First-principles data

* triclinic niobium oxide diiodide (NbOI$_{2}$) in P$\bar{1}$: derived from perturbation theory for the dielectric response (r²SCAN) maximum principal value of the niobium Born effective charge tensor 8.64 e, highest principal index of refraction 2.97